formula & symmetry & case & method & remark & result \\
\hline
GaHg$_2$Te$_3$I & Cm & bands: hse06, direction: fastest, kelvin: 300, field: 100, length: 50 & ensemble Monte Carlo (on r²SCAN's valleys corrected by HSE06) & - & maximum of the electron velocity–field curve 0.91 10⁷ cm/s; electric field to reach 90% of the maximum electron drift velocity 12 kV/cm; relative decrease in electron velocity between the peak-velocity field and twice that field 19 %; electron drift velocity at 100 kV/cm 0.46 10⁷ cm/s; mean electron energy ⟨E⟩ (F = 100 kV/cm) 0.512 eV; average electron velocity over the first 50 nm at 100 kV/cm 2.38 10⁷ cm/s \\
KSi$_3$As$_3$ & Pmn2$_1$ & bands: hse06, direction: fastest, kelvin: 300, field: 100, length: 50 & ensemble Monte Carlo (on r²SCAN's valleys corrected by HSE06) & with couplings borrowed from higher states & maximum of the electron velocity–field curve 1.07 10⁷ cm/s; electric field to reach 90% of the maximum electron drift velocity 78 kV/cm; electron drift velocity at 100 kV/cm 1.03 10⁷ cm/s; mean electron energy ⟨E⟩ (F = 100 kV/cm) 0.122 eV; average electron velocity over the first 50 nm at 100 kV/cm 1.09 10⁷ cm/s; μ$_e$ along the field (Monte Carlo) 220 cm²/(V s) \\
AlInP$_2$ & P$\bar{4}$m2 & bands: hse06, direction: fastest, kelvin: 300, field: 100, length: 50 & ensemble Monte Carlo (on r²SCAN's valleys corrected by HSE06) & - & maximum of the electron velocity–field curve 1.30 10⁷ cm/s; electric field to reach 90% of the maximum electron drift velocity 61 kV/cm; relative decrease in electron velocity between the peak-velocity field and twice that field 16 %; electron drift velocity at 100 kV/cm 1.30 10⁷ cm/s; mean electron energy ⟨E⟩ (F = 100 kV/cm) 0.178 eV; average electron velocity over the first 50 nm at 100 kV/cm 1.39 10⁷ cm/s \\
Ge$_3$SiO$_8$ & Immm & bands: hse06, direction: fastest, kelvin: 300, field: 300, length: 50 & ensemble Monte Carlo (on r²SCAN's valleys corrected by HSE06) & - & maximum of the electron velocity–field curve 2.75 10⁷ cm/s; electric field to reach 90% of the maximum electron drift velocity 450 kV/cm; electron drift velocity at 300 kV/cm 2.11 10⁷ cm/s; mean electron energy ⟨E⟩ (F = 300 kV/cm) 0.108 eV; average electron velocity over the first 50 nm at 300 kV/cm 2.04 10⁷ cm/s; μ$_e$ along the field (Monte Carlo) 400 cm²/(V s) \\